DFT results

[r2SCAN ΔSCF on r2SCAN+rVV10 geometries] hydroxylated monoclinic ZrO2 (-111) facet with 4.5 μ-OH groups per nm², surface Zr atom (bonded to 8 O; 1.9 Å below the adsorbate-free surface's top heavy atom) beside reacted SiH2Cl2 (split into SiH2 (on O) and 2 × Cl (on Zr)), coverage 0.75 per nm² (remark: its lab check passed, but had no case like this; other products may be lower; less sure for a transition metal in a compound): Zr 3d5/2 chemical shift referenced to the substrate's own Zr 3d5/2 line = 0.08 eV, initial-state Zr 3d5/2 chemical shift referenced to the substrate signal = 0.02 eV, Zr 3d5/2 core-level shift from the substrate line (final-state part only) = 0.06 eV
[PBEsol ΔSCF on r2SCAN+rVV10 geometries] amorphous SiO2 with 4.1 OH per nm², Zr atom (in C7H11NZr; bonded to N and 5 C, and to 2 O of the surface) of the adsorbed product of the step O-H* + O-Zr(C5H5)(NMe2)2* → (O)2Zr(C5H5)(NMe2)* + HNMe2 (earlier: ZrCp(NMe2)3 binds at O-H and loses NMe2 as HNMe2), coverage 0.69 per nm² (remark: not checked against measurements; one small patch, and a learned potential made the glass; the surface is metastable, as it has a lower form; the product may have lower forms; less sure for a transition metal in a compound): core-level Zr 3d5/2 binding-energy shift (relative to Zr bonded to 3 N and 5 C in gaseous ZrCp(NMe2)3) = 2.04 eV
[HSE06 ΔSCF on r2SCAN+rVV10 geometries] a-HfO2 (6.7 OH/nm²), Zr atom (in C8H25N4Zr; bonded to 4 N, and to 2 O of the surface) of reacted Zr(NMe2)4 (turned into C8H25N4Zr (with H from the slab, on Hf and O)), coverage 0.84 per nm² (remark: not checked against measurements; one small patch, and a learned potential made the glass; other products may be lower; less sure for a transition metal in a compound): core-level Zr 3d5/2 binding-energy shift (relative to Zr bonded to 4 N in gaseous Zr(NMe2)4) = 0.69 eV
[r2SCAN ΔSCF on r2SCAN+rVV10 geometries] hydroxylated α-Al2O3(0001) (15.3 bridging OH/nm²), Zr atom (bonded to 4 N, and to O of the surface) of intact adsorbed Zr(NEtMe)4, coverage 0.73 per nm² (remark: not checked against measurements; less sure for a transition metal in a compound): core-level Zr 3d5/2 binding-energy shift (relative to Zr bonded to 4 N in gaseous Zr(NEtMe)4) = -0.36 eV, initial-state part of the Zr 3d5/2 shift (relative to Zr bonded to 4 N in gaseous Zr(NEtMe)4) = 0.41 eV, final-state (screening) part of the Zr 3d5/2 shift (relative to Zr bonded to 4 N in gaseous Zr(NEtMe)4) = -0.77 eV
[PBEsol ΔSCF on r2SCAN+rVV10 geometries] pristine β-Si3N4(0001), Zr atom (bonded to 4 Cl, and to 3 N of the surface) of intact adsorbed ZrCl4, coverage 0.67 per nm² (remark: not checked against measurements; the surface is metastable, as it has a lower form; less sure, as electrons probably drifted into a level that the hole pulls down; less sure for a transition metal in a compound): Zr 3d5/2 BE shift from Zr with 4 bonded Cl neighbors in ZrCl4 vapor = -1.79 eV
[HSE06 ΔSCF on r2SCAN+rVV10 geometries] Si(100)-(2×1), with one F on each dimer atom, Zr atom (in Cl3Zr; bonded to 3 Cl, and to 3 F of the surface) of reacted ZrCl4 (split into Cl3FZr (with F from the slab, on F) and Cl (on Si)), coverage 0.85 per nm² (remark: not checked against measurements; other products may be lower; less sure, as electrons probably drifted into a level that the hole pulls down; less sure for a transition metal in a compound): Zr 3d5/2 BE shift from Zr with 4 bonded Cl neighbors in ZrCl4 vapor = -0.83 eV
[r2SCAN ΔSCF on r2SCAN+rVV10 geometries] 1 ML H(fcc)/Ru(0001), Zr atom (in C11H24N3Zr, which has no bond to the surface; bonded to 3 N and 5 C) of reacted ZrCp(NMe2)3 (turned into C11H24N3Zr (with H from the slab, with no bond to the surface)), coverage 0.99 per nm² (remark: not checked against measurements; other products may be lower; a charge-transfer final state, so the main line may lie higher; less sure for a transition metal in a compound): core-level Zr 3d5/2 binding-energy shift (relative to Zr bonded to 3 N and 5 C in gaseous ZrCp(NMe2)3, after adding the adsorbate-free surface's work function) = 0.80 eV, final-state (screening) part of the Zr 3d5/2 shift (relative to Zr bonded to 3 N and 5 C in gaseous ZrCp(NMe2)3, after adding the adsorbate-free surface's work function) = -2.02 eV
[r2SCAN ΔSCF on r2SCAN+rVV10 geometries] Mo(110), with half a layer of O in threefold hollows (2×1), Zr atom (bonded to 3 N and 5 C, and to 2 O of the surface) of intact adsorbed ZrCp(NMe2)3, coverage 0.89 per nm² (remark: not checked against measurements; at best metastable, as a reacted form is lower; less sure for a transition metal in a compound): core-level Zr 3d5/2 binding-energy shift (relative to Zr bonded to 3 N and 5 C in gaseous ZrCp(NMe2)3, after adding the adsorbate-free surface's work function) = 0.64 eV, initial-state part of the Zr 3d5/2 shift (relative to Zr bonded to 3 N and 5 C in gaseous ZrCp(NMe2)3, after adding the adsorbate-free surface's work function) = 3.02 eV, final-state (screening) part of the Zr 3d5/2 shift (relative to Zr bonded to 3 N and 5 C in gaseous ZrCp(NMe2)3, after adding the adsorbate-free surface's work function) = -2.38 eV